Simulation summary

r2SCAN predicts that a neutral F interstitial in AlSeO4F in P-1 (28-atom cell) (remark: doubtful) has a calculated largest spacing between adjacent energy levels near the Fermi level of 2.661 eV.

HSE06 gives silver-site germanium in monoclinic AgNCO in P2<sub>1</sub>/m, no. 11 (1 of 8 replaced) a calculated largest spacing between adjacent energy levels near the Fermi level of 1.305 eV, a calculated highest occupied to lowest unoccupied eigenvalue gap of 1.053 eV, a net magnetic moment of the simulation cell (spin only) of 1 μB and a largest atomic spin magnetic moment of 0.259 μB.

HSE06 predicts that triclinic SrSi<sub>7</sub>P<sub>10</sub> in P1, no. 1 has a calculated largest spacing between adjacent energy levels near the Fermi level of 1.357 eV and a calculated highest occupied to lowest unoccupied eigenvalue gap of 1.357 eV.

r2SCAN+D3(BJ)-ATM gives a neutral S-on-Te antisite (site 2 of 5) in MgCd5STe5 in P3m1 (36-atom cell) a calculated largest spacing between adjacent energy levels near the Fermi level of 1.156 eV and a calculated highest occupied to lowest unoccupied eigenvalue gap of 1.156 eV.